Within transition-state theory on r2SCAN+rVV10, the reaction [C4H12NSi]* + Ru(dmbd)(CO)3 → [C4H12NSi]Ru(dmbd)(CO)2* + CO (Ru(dmbd)(CO)3 = tricarbonyl(2,3-dimethylbutadiene)ruthenium) at a full inhibitor layer of bis(dimethylamino)dimethylsilane (bound by SiMe2(NMe2)2 + H* → SiC4H12N* + C2H7N; 2.1 per nm²), less one molecule per cell, on non-crystalline SiO2 with 4.1 surface OH groups per square nanometer (lateral cell area 1.45 nm², under 10 Pa of gas) (remark: not checked against measurements; a higher saddle may lie on the way; an unconfirmed saddle; one patch of a glass that a learned potential made; the reference layer relaxed to a lower form; the slab has a lower form; with estimated vibrations) is found to have a log10 of the net rate per site in s⁻¹ at 150 °C, ignoring competing reactions of -19.5, a log10 of the net rate per site in s⁻¹ at 250 °C, ignoring competing reactions of -16.5 and a log10 of the net rate per site in s⁻¹ at 350 °C, ignoring competing reactions of -14.4.